Simulation summary

Formula  Space group  Functional  Remark  Result
BiSnBa$_4$  I4$_1$/amd  r²SCAN  -  principal EFG component V$_{zz}$ at the Ba site -2.27 ×10²¹ V/m²; asymmetry parameter η of the Ba EFG tensor 0.70; magnitude of C$_Q$(Ba) 13.0 MHz; highest ν$_{NQR}$(Ba) 6.99 MHz; principal EFG component V$_{zz}$ at the Sn site 0.30 ×10²¹ V/m²; asymmetry parameter η of the Sn EFG tensor 0.00
TmTlLiCl$_5$  C2/c  HSE06  4f levels left out  calculated smallest valence-to-conduction band separation at the same k-point 5.34 eV; calculated E$_g$ (with SOC) 5.05 eV; calculated min. direct gap (incl. SOC) 5.10 eV
PdBa$_6$P  C2/m  r2SCAN+rVV10  -  second-order elastic constant C$_{46}$ -1.4 GPa
Al$_9$Ca$_2$Ba  R$\bar{3}$m  r²SCAN  -  ε$_2$^inter(3 eV) 14; ε$_2$^inter(5 eV) 3.9